derived from G0W0 from r2SCAN run on ordered In₀.₅Ga₀.₅S (P2₁/m), start: r²SCAN finished: calculated absolute deviation of the G₀W₀ quasiparticle gap from 2.3 eV = 0.24 eV
derived from G0W0 from r2SCAN run on Na2LiSb (P63/mmc), start: r²SCAN finished: calculated absolute deviation of the G₀W₀ quasiparticle gap from 2.3 eV = 0.47 eV
derived from G0W0 from r2SCAN run on NaMgSb (P4/nmm) finished: calculated absolute deviation of the G₀W₀ quasiparticle gap from 2.3 eV = 0.25 eV
derived from G0W0 from r2SCAN run on Na₂Li₂CaP₂ (R3̄m), start: r²SCAN finished: calculated absolute deviation of the G₀W₀ quasiparticle gap from 2.3 eV = 0.14 eV
derived from G0W0 from r2SCAN run on MgCd4Se5 (I-4), start: r²SCAN finished: calculated absolute deviation of the G₀W₀ quasiparticle gap from 2.3 eV = 0.01 eV
derived from G0W0 from r2SCAN run on Na₄SrP₂ (R3̄m), start: r²SCAN finished: calculated absolute deviation of the G₀W₀ quasiparticle gap from 2.3 eV = 0.34 eV
derived from G0W0 from r2SCAN run on 3R-gallium(II) selenide, start: r²SCAN finished: calculated absolute deviation of the G₀W₀ quasiparticle gap from 2.3 eV = 0.20 eV
derived from G0W0 from r2SCAN run on LuZnPO (R3̄m) finished: calculated absolute deviation of the G₀W₀ quasiparticle gap from 2.3 eV = 0.42 eV